Computed values

Formula  Symmetry  Case  Functional  Remark  Result
BaCa₂Bi₂  P3̄m1  calculated at 300 K  r2SCAN+rVV10  -  lattice thermal conductivity (kL) 3.0 W/m-K; lattice thermal conductivity without isotope scattering 3.0 W/m-K; κph with boundary scattering for 100 nm grains 2.0 W/m-K; lattice heat diffusivity 3.0 mm²/s; isochoric heat capacity Cv 1.01 MJ/(m³ K); heat-capacity-weighted anharmonic phonon linewidth as a percentage of frequency 1.2
Sr₂B₂O₅  P2₁/c  calculated at 300 K  r²SCAN  -  lattice thermal conductivity along the a axis 2.6 W/m-K; κ_lat (b axis) 2.3 W/m-K; κL,c 1.9 W/m-K
Zr₂Se₃S  Pmn2₁  calculated at 300 K  r2SCAN+rVV10  -  lattice thermal conductivity along the a axis 9.4 W/m-K; κ_lat (b axis) 8.2 W/m-K; κL,c 1.7 W/m-K
KLaP₂S₆  P2₁/c  calculated at 600 K  r²SCAN  -  lattice thermal conductivity (kL) 0.65 W/m-K; lattice thermal conductivity without isotope scattering 0.65 W/m-K; κph with boundary scattering for 100 nm grains 0.58 W/m-K; lattice heat diffusivity 0.41 mm²/s; isochoric heat capacity Cv 1.60 MJ/(m³ K); heat-capacity-weighted anharmonic phonon linewidth as a percentage of frequency 5.6
CoCr2Se3S  Cm  at 600 K  r²SCAN  -  lattice thermal conductivity along the a axis 1.3 W/m-K; κ_lat (b axis) 2.3 W/m-K; κL,c 1.9 W/m-K
Sr₂SbH  P4/nmm  calculated at 600 K  r2SCAN+rVV10  -  lattice thermal conductivity (kL) 1.8 W/m-K; lattice thermal conductivity without isotope scattering 1.8 W/m-K; κph with boundary scattering for 100 nm grains 1.6 W/m-K; lattice heat diffusivity 1.3 mm²/s; isochoric heat capacity Cv 1.43 MJ/(m³ K); heat-capacity-weighted anharmonic phonon linewidth as a percentage of frequency 5.4
Y₆Al₂SiS₁₄  P3  calculated at 300 K  r²SCAN  -  lattice thermal conductivity along the a axis 1.7 W/m-K; κ_lat (b axis) 1.7 W/m-K; κL,c 1.9 W/m-K
Tl₂MnGeTe₄  I4̄2m  calculated at 300 K  r2SCAN+rVV10  -  lattice thermal conductivity (kL) 0.37 W/m-K; lattice thermal conductivity without isotope scattering 0.37 W/m-K; κph with boundary scattering for 100 nm grains 0.33 W/m-K; lattice heat diffusivity 0.28 mm²/s; isochoric heat capacity Cv 1.30 MJ/(m³ K); heat-capacity-weighted anharmonic phonon linewidth as a percentage of frequency 7.9
Sc₃BO₆  Cmc2₁  calculated at 600 K  r²SCAN  -  lattice thermal conductivity (kL) 3.4 W/m-K; lattice thermal conductivity without isotope scattering 3.4 W/m-K; κph with boundary scattering for 100 nm grains 3.0 W/m-K; lattice heat diffusivity 0.93 mm²/s; isochoric heat capacity Cv 3.67 MJ/(m³ K); heat-capacity-weighted anharmonic phonon linewidth as a percentage of frequency 3.8
Ca₅As₄  Cmce  calculated at 600 K  r2SCAN+rVV10  -  lattice thermal conductivity along the a axis 1.1 W/m-K; κ_lat (b axis) 0.99 W/m-K; κL,c 1.2 W/m-K
MgHgSi₂As₄  I4̄  calculated at 300 K  r²SCAN  -  lattice thermal conductivity (kL) 3.6 W/m-K; lattice thermal conductivity without isotope scattering 3.6 W/m-K; κph with boundary scattering for 100 nm grains 1.9 W/m-K; lattice heat diffusivity 2.2 mm²/s; isochoric heat capacity Cv 1.58 MJ/(m³ K); heat-capacity-weighted anharmonic phonon linewidth as a percentage of frequency 1.4
RbEu(SO₄)₂  C2/c  calculated at 300 K  r²SCAN  -  lattice thermal conductivity (kL) 1.2 W/m-K; lattice thermal conductivity without isotope scattering 1.2 W/m-K; κph with boundary scattering for 100 nm grains 1.0 W/m-K; lattice heat diffusivity 0.60 mm²/s; isochoric heat capacity Cv 1.97 MJ/(m³ K); heat-capacity-weighted anharmonic phonon linewidth as a percentage of frequency 2.8
PbSb2O6-type CaSb₂O₆  -  calculated at 300 K  r²SCAN  -  lattice thermal conductivity along the a axis 17 W/m-K; κ_lat (b axis) 17 W/m-K; κL,c 6.1 W/m-K
Mg₂MnCr₃S₈  R3̄m  calculated at 300 K  r²SCAN  metallic, and in good metals electrons carry most of the heat; the lattice part leaves out scattering by electrons, so may be too high  lattice thermal conductivity (kL) 8.8 W/m-K; lattice thermal conductivity without isotope scattering 8.9 W/m-K; κph with boundary scattering for 100 nm grains 4.6 W/m-K; lattice heat diffusivity 4.5 mm²/s; isochoric heat capacity Cv 1.93 MJ/(m³ K); heat-capacity-weighted anharmonic phonon linewidth as a percentage of frequency 1.1
Sr₃CoScO₆  R3̄c  calculated at 600 K  r2SCAN+U  -  lattice thermal conductivity along the a axis 3.3 W/m-K; κ_lat (b axis) 3.3 W/m-K; κL,c 7.2 W/m-K
Ge₈Se₇S  P1̄  calculated at 600 K  r2SCAN+rVV10  -  lattice thermal conductivity along the a axis 2.8 W/m-K; κ_lat (b axis) 2.8 W/m-K; κL,c 1.0 W/m-K
Ba2VO(PO4)2  C2/c  at 300 K  r2SCAN+U  -  lattice thermal conductivity (kL) 1.2 W/m-K; lattice thermal conductivity without isotope scattering 1.2 W/m-K; κph with boundary scattering for 100 nm grains 1.0 W/m-K; lattice heat diffusivity 0.63 mm²/s; isochoric heat capacity Cv 1.87 MJ/(m³ K); heat-capacity-weighted anharmonic phonon linewidth as a percentage of frequency 4.4
BaCu(CO₃)F₂  P6₃/m  calculated at 300 K  r²SCAN  -  lattice thermal conductivity (kL) 2.0 W/m-K; lattice thermal conductivity without isotope scattering 2.0 W/m-K; κph with boundary scattering for 100 nm grains 1.6 W/m-K; lattice heat diffusivity 0.81 mm²/s; isochoric heat capacity Cv 2.46 MJ/(m³ K); heat-capacity-weighted anharmonic phonon linewidth as a percentage of frequency 4.2
MgTeO₄  Cmmm  calculated at 600 K  r²SCAN  -  lattice thermal conductivity (kL) 13 W/m-K; lattice thermal conductivity without isotope scattering 14 W/m-K; κph with boundary scattering for 100 nm grains 9.2 W/m-K; lattice heat diffusivity 3.9 mm²/s; isochoric heat capacity Cv 3.38 MJ/(m³ K); heat-capacity-weighted anharmonic phonon linewidth as a percentage of frequency 2.4
BaLaAgTe₃  Cmcm  calculated at 300 K  r2SCAN+rVV10  -  lattice thermal conductivity (kL) 1.1 W/m-K; lattice thermal conductivity without isotope scattering 1.1 W/m-K; κph with boundary scattering for 100 nm grains 0.89 W/m-K; lattice heat diffusivity 0.96 mm²/s; isochoric heat capacity Cv 1.19 MJ/(m³ K); heat-capacity-weighted anharmonic phonon linewidth as a percentage of frequency 2.5
NaTiSi2O6  P-1  at 600 K  r2SCAN+U  -  lattice thermal conductivity along the a axis 4.7 W/m-K; κ_lat (b axis) 2.8 W/m-K; κL,c 2.8 W/m-K
Sr₃IrO₆  R3̄  calculated at 300 K  r²SCAN  -  lattice thermal conductivity (kL) 5.7 W/m-K; lattice thermal conductivity without isotope scattering 5.7 W/m-K; κph with boundary scattering for 100 nm grains 3.2 W/m-K; lattice heat diffusivity 2.7 mm²/s; isochoric heat capacity Cv 2.12 MJ/(m³ K); heat-capacity-weighted anharmonic phonon linewidth as a percentage of frequency 2.0
GaO  P4₁2₁2  calculated at 600 K  r²SCAN  -  lattice thermal conductivity (kL) 4.2 W/m-K; lattice thermal conductivity without isotope scattering 4.2 W/m-K; κph with boundary scattering for 100 nm grains 2.9 W/m-K; lattice heat diffusivity 1.8 mm²/s; isochoric heat capacity Cv 2.40 MJ/(m³ K); heat-capacity-weighted anharmonic phonon linewidth as a percentage of frequency 3.9
AgP15  P-1  at 300 K  r2SCAN+rVV10  -  lattice thermal conductivity along the a axis 2.0 W/m-K; κ_lat (b axis) 4.1 W/m-K; κL,c 1.4 W/m-K